## Mn2CoGa in P4mm
r2SCAN results
remark: without LO-TO splitting
highest-frequency Γ mode without LO–TO splitting: 282 cm⁻¹

## ordered Hf1.5Zr0.5N in Amm2, on the lattice of ZrTi3N2
SevenNet-0 (machine-learned potential) results
remark: without LO-TO splitting
highest-frequency Γ mode without LO–TO splitting: 700 cm⁻¹

## BeZn3S2Se2 in Cmm2, -0.5% biaxial strain in the (001) plane
PBEsol results
remark: without LO-TO splitting
highest-frequency Γ mode without LO–TO splitting: 489 cm⁻¹

## Zr2Ta2Rh in I4/mmm
PBEsol results
remark: without LO-TO splitting
highest-frequency Γ mode without LO–TO splitting: 217 cm⁻¹

## In2AlPAs2 in P3m1
r2SCAN results
remark: without LO-TO splitting
highest-frequency Γ mode without LO–TO splitting: 364 cm⁻¹

## ordered Ga0.25Al0.75As0.75Sb0.25 in Cm, -1.5% biaxial strain in the (100) plane
r2SCAN results
remark: without LO-TO splitting
highest-frequency Γ mode without LO–TO splitting: 368 cm⁻¹

## CaRuRhP2 in I-4m2
PBEsol results
remark: without LO-TO splitting
highest-frequency Γ mode without LO–TO splitting: 414 cm⁻¹

## W5Al in P4/mmm
PET-OMat-S (machine-learned potential) results
remark: without LO-TO splitting
highest-frequency Γ mode without LO–TO splitting: 326 cm⁻¹